1. AlSF (P1̄, No. 2): DD-RSH-CAM computed smallest valence-to-conduction band gap at the same k-point 6.129 eV